IrRu7 [Fm-3m], +2.25% shear strain between [110] and [001]
functional: GFN1-xTB (tight binding)
strain energy: 4.150 meV/atom
τ: 4.287 GPa

AgPtSr₂ [R3m]
functional: HSE06 hybrid DFT
enthalpy of formation: -0.47 eV per atom

FeBiO₃ [P4mm], ε_[100] = -1.5%, uniaxial
functional: HSE06 hybrid DFT
magnetic moment per atom: 0.00 Bohr magnetons per atom
experimental value: FeBiO3 (perovskite): saturation moment per atom 0.01 μB (in a saturating field, 5 K, weak ferromagnetism of canted antiferromagnet, epitaxial film, SQUID magnetometry)

Al₆As₃Sb₂Bi [C2/m]
functional: GGA-PBEsol
mean atomic volume: 20.9 Å^3/atom